Calculated properties

AuTaSe (C2/m) | r2SCAN+rVV10 | magnetic moment per atom 0.00 Bohr magnetons per atom
Sc<sub>4</sub>Ti<sub>2</sub>O<sub>3</sub>N<sub>3</sub> (P-3m1) | r2SCAN meta-GGA | magnetic moment per atom 0.00 Bohr magnetons per atom
Sr<sub>4</sub>CoFeN<sub>4</sub> (P2<sub>1</sub>/m) | r2SCAN meta-GGA | ΔH<sub>f</sub> -0.72 eV atom⁻¹
AuTaSbS<sub>5</sub> (P-1) | r2SCAN+rVV10 | calculated band gap 1.24 eV
V<sub>2</sub>ZnSi<sub>3</sub> (C2) | r2SCAN meta-GGA | theoretical density 5.43 g/cm3 | energy relative to the most stable decomposition products 61 meV/atom | crystal binding energy relative to isolated atoms 4.49 eV atom⁻¹ | electronic DOS g(E<sub>F</sub>) 0.51 per eV per atom
CaTi2Te5 (P-1) | r2SCAN meta-GGA | calculated band gap 0.00 eV
Be<sub>4</sub>NiO<sub>3</sub> (P-4m2) | r2SCAN meta-GGA | volume per atom 7.4 Å³/atom
CaY<sub>2</sub>Ti<sub>2</sub>O<sub>7</sub> (Cm) | r2SCAN+U | magnetic moment per atom 0.08 Bohr magnetons per atom
AgPb<sub>2</sub>O<sub>4</sub> (R-3m) | r2SCAN meta-GGA | bulk elastic modulus 87 GPa
ScGaO<sub>2</sub> (C2/m) | r2SCAN meta-GGA | magnetic moment per atom 0.00 Bohr magnetons per atom
LaNiB (Pbam) | r2SCAN meta-GGA | ΔH<sub>f</sub> -0.28 eV atom⁻¹
Nb<sub>2</sub>PdSn<sub>2</sub> (Pbcm) | r2SCAN meta-GGA | theoretical density 8.99 g/cm3 | energy relative to the most stable decomposition products 46 meV/atom | crystal binding energy relative to isolated atoms 4.98 eV atom⁻¹ | electronic DOS g(E<sub>F</sub>) 0.50 per eV per atom